1. pristine cobalt (0001) substrate, surface Co atom (bonded to 9 Co, and to C of the adsorbate; level with the adsorbate-free surface's top heavy atom) beside reacted PhSH (split into C6H5S (on Co) and H (on Co)), coverage 1.19 per nm²: r2SCAN on r2SCAN+rVV10 geometries (remark: other products may be lower) net Bader charge of the cobalt atom in the ground state 0.20 e, final-state partial charge on Co from Bader analysis, including the charge of the core hole 0.06 e, local spin moment m$_s$(Co) in the ground state 1.73 Bohr magnetons, local spin moment of Co in the presence of the core hole 0.34 Bohr magnetons
2. clean CoSi$_2$(111) surface with Si–Co–Si trilayer termination, surface Co atom (bonded to 7 Si, and to Si of the adsorbate; 0.5 Å below the adsorbate-free surface's top heavy atom) beside reacted SiH2(NHtBu)2 (split into C8H21N2Si (on Co and Si) and H (on Co and Si)), coverage 0.91 per nm²: r2SCAN on r2SCAN+rVV10 geometries (remark: other products may be lower) net Bader charge of the cobalt atom in the ground state -1.20 e, final-state partial charge on Co from Bader analysis, including the charge of the core hole -0.89 e